DFT results

ordered As₂Se₁.₅S₁.₅, sheet, +4% uniaxial strain along a shortest lattice vector, other dimensions held by DFT-PBE → conduction-band effective mass 0.94 m_e